Simulation summary

[HSE06-D3(BJ)//r²SCAN+rVV10] m-HfO2(-111) chlorinated to 9.2 Cl per nm², reaction Hf(tfac)* + 3 Cl* → Hf vacancy + HfCl3(tfac)(g) (tfac = trifluoroacetylacetonate) at a top Hf atom (originally bonded to 4 O and 3 Cl), 1.31 nm^2 surface supercell (remark: not checked against measurements; includes the strain of a crowded layer; may include a rearrangement of the surface): ΔE_des of the etch product = 2.43 eV
[B2GP-PLYP-D3(BJ)//ωB97X-D3(BJ)] Cl⁻ formation from gaseous WCl(NH2) by electron-induced ion-pair dissociation, leaving W(NH2)⁺ (remark: not checked against measurements; a ground state's spin is unsure): thermochemical onset at 0 K = 7.94 eV
[RPBE//rev-vdW-DF2] the reaction Si3H8* → SiH3SiH2SiH2* + H* on Si-terminated hexagonal MoSi2(10-11) (remark: not checked against measurements; a bond is so stretched that an adsorbate may be little more than its pieces): Δ_rE for separately adsorbed species = -0.72 eV
[r²SCAN] alpha-quartz SiO2 (space group P3221), vacancy of O, net spin 1 μB at charge +1 and 0 μB at charge 0, in a metastable form at charge 0 (remark: one charge is never the lowest (negative U); such values missed their lab check): Franck–Condon energy E_FC in final charge state +1, from the ground-state geometry of initial charge state 0 = 1.51 eV, Huang–Rhys factor S for relaxation in charge state +1 from the geometry of charge state 0 = 31, effective vibrational energy ħΩ of the charge +1 state along the +1/0 configuration coordinate = 41 meV, Franck–Condon energy E_FC in final charge state 0, from the ground-state geometry of initial charge state +1 = 1.44 eV, Huang–Rhys factor S for relaxation in charge state 0 from the geometry of charge state +1 = 29, effective vibrational energy ħΩ of the charge 0 state along the +1/0 configuration coordinate = 42 meV
[r²SCAN-D4/SMD//B3LYP-D4 with no outer waters] aqueous conversion of [Ti(OH)3(H2O)3] (octahedral, doublet) to [Ti(OH)3(H2O)] (tetrahedral, doublet), balancing H2O in the liquid state (remark: not checked against measurements): ΔG⦵ at 25 °C = 19.1 kJ mol⁻¹
[PBEsol ΔSCF on r²SCAN geometries] amorphous HfO2 sandwiched between TaN(001) electrodes with 4.8 additional O atoms/nm², O atom (bonded to 4 Hf at 2.06 to 2.56 Å; 3.8 Å into the amorphous HfO2 from the electrode's outer plane) in a stack (remark: atoms' shifts narrowly missed their lab check; one small model of the interface; the stack has a lower, rebuilt form; the shift's zero is unsure by a few tenths of an eV): ΔBE(O 1s) vs. the mean in amorphous HfO2 at 3–5.5 Å from the metal = 0.33 eV, initial-state part of the O 1s XPS chemical shift, measured from the mean peak position 3–5.5 Å away from the metal in the amorphous HfO2 = 0.34 eV, final-state contribution to the O 1s core-level shift relative to the mean line in amorphous HfO2 3 to 5.5 Å from the metal = -0.01 eV
[HSE06 on r²SCAN+rVV10 geometries] polar orthorhombic (Pca21) HfO2 with Ti on 18.8% of the cation sites, stress-free, single Hf26Ti6O64 special quasirandom structure, collective polarization reversal through the nonpolar tetragonal intermediate (remark: not checked against measurements; the tetragonal structure is distorted): energy barrier for polarization reversal = 48.3 meV per formula unit
[r²SCAN-D4//ωB97X-D3(BJ)] dissociative electron attachment to gas-phase MoCl2Br yielding Br⁻ and MoCl2 (remark: not checked against measurements): thermochemical onset at 0 K = 0.13 eV